formula  symmetry  system  method  formation energy [eV per atom]
ordered Mo$_{2}$Se$_{0.75}$Te$_{0.25}$  P3m1, no. 156  -  r²SCAN+D3(BJ)  0.26
GeSe  -  sheet  PET-OMat-S (machine-learned potential)  -0.21